crystal  symmetry  case  method  heat of formation [eV atom⁻¹]
CaTi3N4  Pm-3m  -  r2SCAN+rVV10  -1.64
Ba3SeO6  No. 148  -  r2SCAN+rVV10  -2.31
Mn2VO3(PO4)  No. 8  -  r2SCAN+U  -2.41
Sr3PbO4  No. 31  -  r2SCAN  -2.53
Mg4Zr12N15  No. 229  no spin  r2SCAN  -1.75
MoFe2 Laves phase  No. 194  -  r2SCAN  0.14
A-site-ordered spinel LiInCr4S8  -  -  r2SCAN  -1.10
MnCo5  No. 189  -  r2SCAN  0.09
Y3MnCo8  R3m  -  r2SCAN  -0.10
PrMoO4  C2/c  -  r2SCAN+U  -2.82
LiB6C  No. 38  -  r2SCAN  -0.27
CuI3  P-1  -  r2SCAN+rVV10  -0.09